compound  space group  method  result
rhombohedral MgScS2  R-3m  r2SCAN meta-GGA  volume 17.7 Å3/atom
NaGaSb4  Pnma  r²SCAN+rVV10  mass per unit volume 5.33 g cm⁻³; energy relative to competing phases 2 meV per atom; E_coh per atom 2.77 eV per atom
orthorhombic CaTe2(010) slab  Pnnm  r2SCAN meta-GGA  surface formation energy 0.34 J m⁻²
trigonal MgTi4S7  P-3m1  r²SCAN+rVV10  shear modulus G 33 GPa; Young's modulus E 80 GPa
Sr5Ta4O15  P-3m1  HSE06 hybrid DFT  formation enthalpy -3.12 eV per atom
orthorhombic K5Cu3O4  Cmcm  r²SCAN+U  volume 21.7 Å3/atom
orthorhombic OsVO4  Cmmm  r²SCAN+U  net spin moment 0.00 Bohr magnetons per atom
BeAl2SiO6  P21/c  r2SCAN meta-GGA  volume 8.5 Å3/atom